When the reaction O-Si(OEt)3* + H2O2 → O-Si(OEt)2(OOH)* + EtOH (co-reactant's ligand exchange; following O-H* + Si(OEt)4 → O-Si(OEt)3* + EtOH; the grafted Si is bonded to one O of the surface) on α-cristobalite SiO$_{2}$(101) surface with 4.9 single silanol groups/nm² (simulation cell of area 1.63 nm²) is calculated with r2SCAN+rVV10 (remark: not checked against measurements), the adsorption energy E$_{ads}$ of the reactant (negative = exothermic) is -0.75 eV, the reaction energy after byproduct desorption, relative to the separated reactants is 0.43 eV, the reaction energy from separated reactants to separated products at the most favorable site found is 0.10 eV, the pre-desorption reaction energy E$_{rxn}$ (vs. separated reactants) is -0.43 eV and the gaseous product desorption energy is 0.86 eV.